r2SCAN shifted to the HSE06 gap predicts that LiCd4Ge5O14(OH) [P-1] has a zero-frequency electronic refractive index of 1.80, an optical dielectric constant of 3.24, a real refractive index (589 nm) of 1.83, a Δn (long-wavelength limit) of 0.024, a birefringence value (Δn) at λ = 589 nm of 0.024 and a reciprocal dispersive power of 36. HSE06 gives monoclinic Na<sub>4</sub>EuGe<sub>2</sub>S<sub>6</sub> [C2] a computed E<sub>g</sub>^dir of 2.56 eV. r2SCAN predicts that hexagonal TaRuAs [P-6m2] has a reflectance (λ = 450 nm) of 59 %, a reflectance (λ = 550 nm) of 56 %, a reflectance (λ = 633 nm) of 52 % and a reflectance (λ = 650 nm) of 54 %. r2SCAN gives cubic BaLu<sub>2</sub>O<sub>4</sub> [Fd-3m] a modulus of rigidity (G) of 34.6 GPa, a Young's modulus E of 94.7 GPa, a negative ratio of transverse to axial strain of 0.37, a volumetric mass density of 7.81 g cm⁻³, a bulk modulus of 120 GPa and a universal anisotropy factor A<sub>U</sub> of 1.2. r2SCAN gives monoclinic Ca<sub>2</sub>IrGa<sub>6</sub> [C2/m] a calcium electric field gradient (V<sub>zz</sub>) of 0.98 ×10²¹ V/m², an EFG asymmetry parameter η at the Ca site of 0.57, a size of the Ca NMR quadrupolar coupling C<sub>Q</sub> of 0.970 MHz and a highest zero-field quadrupole resonance frequency of the Ca nuclei of 0.201 MHz. r2SCAN+U predicts that monoclinic Rb<sub>2</sub>PuI<sub>4</sub>Cl<sub>2</sub> [C2/m] has a band center ε_5p − E<sub>VBM</sub> of occupied I states of -1.10 eV, a n(Cl 3p) per atom summed over filled states of 5.4 and a band center ε_3p − E<sub>VBM</sub> of occupied Cl states of -2.28 eV. r2SCAN+U predicts that Ba3Fe2WO9 [P63mc] has a heat of formation of -2.59 eV/atom. r2SCAN+rVV10 gives tetragonal Tl<sub>3</sub>Au<sub>2</sub>Br<sub>7</sub> [I4/mmm] a volume-normalised absorption cross-section of a small spherical particle in water over 400–700 nm of 10 μm²/μm³ and a volume-normalised absorption cross-section of a small spherical particle in water over 700–1350 nm of 22 μm²/μm³. r2SCAN gives triclinic NaSb<sub>5</sub>O<sub>8</sub> [P-1] a density of states effective mass for electrons of 2.1 m_e, a N<sub>c</sub> at room temperature of 7.4e+19 cm⁻³, a spacing of the two lowest CBs of 0.18 eV, an effective mass of a hole (m*<sub>h</sub>) of 1.9 m_e, a hole density-of-states effective mass of 1.9 m_e and a N<sub>v</sub> at room temperature of 6.4e+19 cm⁻³. r2SCAN+rVV10 gives cubic BaPd<sub>4</sub>Bi<sub>12</sub> [Im-3] a ħω_p of 3.86 eV, a v<sub>F</sub>,rms of 5.38 ×10⁵ m/s and a ρ·λ of 19.4 ×10⁻¹⁶ Ω m². r2SCAN+rVV10 predicts that BaCu2Te2 [Fddd] has a density of states effective mass for electrons of 1.1 m_e, a N<sub>c</sub> at room temperature of 2.9e+19 cm⁻³, a spacing of the two lowest CBs of 0.00 eV, an effective mass of a hole (m*<sub>h</sub>) of 0.46 m_e, a hole density-of-states effective mass of 0.69 m_e and a N<sub>v</sub> at room temperature of 1.4e+19 cm⁻³. r2SCAN gives MgZr5Zn6 [Immm] a mean atomic volume of 18.1 Å³/atom. r2SCAN+U predicts that triclinic MnP<sub>4</sub>O<sub>11</sub> [P-1] has a magnetization M of 0.00 μB per atom. r2SCAN gives orthorhombic SrLaCu<sub>3</sub> [Cmcm] an interband contribution to ε<sub>2</sub> at 3 eV of 7.1 and an interband contribution to ε<sub>2</sub> at 5 eV of 3.4. r2SCAN predicts that Ni2GaAl [Fm-3m] has a wavelength at the reflectance minimum of 560 nm and a reflectivity at the dip wavelength of 31 %. r2SCAN+rVV10 gives triclinic C<sub>32</sub>H<sub>30</sub>Cl<sub>4</sub>N<sub>4</sub>O<sub>4</sub> [P-1] a mean atoms-in-molecules (AIM) charge on C of 0.19 e, a mean atoms-in-molecules (AIM) charge on H of 0.10 e, a mean atoms-in-molecules (AIM) charge on O of -1.24 e, a mean atoms-in-molecules (AIM) charge on N of -0.84 e and a mean atoms-in-molecules (AIM) charge on Cl of -0.24 e.